Calculated properties

Ta-site Ge in amorphous Ta$_{50}$C$_{25}$N$_{25}$, averaged over sites; r2SCAN (remark: a learned potential made the glass); Bader charge of Ge 0.02 e; V$_{Bader}$(Ge) 16.5 Å^3; μ(Ge) 0 μB; d$_{NN}$ of Ge 2.06 Å
hexagonal lanthanum(III) oxide [P$\bar{3}$m1, #164], complex formed by F substituting for O and Ge substituting for La, charge +2, on the O site with 6 La at 2.73 Å, atom: Ge with 4 O at 1.78 to 1.81 Å, part of the defect; r2SCAN; ground-state partial charge on germanium from Bader analysis 2.37 e